First-principles data

DFT (r2SCAN) predicts that CsSrCaLaMg<sub>8</sub>Al<sub>8</sub>N<sub>16</sub> (I-4, #82) has a density of 3.81 g/cm³, an energy above competing phases of 12 meV/atom and a cohesive energy of 4.79 eV/atom.
Experiment gives Bi2O3 (P21/c) a cohesive energy of 3.61 eV per atom (heats of formation). Experiment gives Bi2O3 (α (bismite), P21/c) a density of 9.371 g/cm³ (298 K, X-ray density). r²SCAN+rVV10 predicts that Bi<sub>2</sub>O<sub>3</sub> (bismuth sesquioxide) (Fd-3m, #227) has a density of 8.85 g/cm³, an energy above competing phases of 48 meV/atom and a cohesive energy of 4.03 eV/atom.
DFT (r2SCAN) predicts that Ba3Ag2O5 (Cmcm) has a density of 6.62 g/cm³, an energy above competing phases of 14 meV/atom and a cohesive energy of 4.47 eV/atom.
DFT (r2SCAN) predicts that Ti<sub>4</sub>Ta<sub>2</sub>AuC<sub>4</sub>Cl<sub>3</sub> (C2/m, #12) has a density of 7.48 g/cm³, an energy above competing phases of 51 meV/atom, a cohesive energy of 6.32 eV/atom and a states at Fermi level of 0.31 per eV per atom.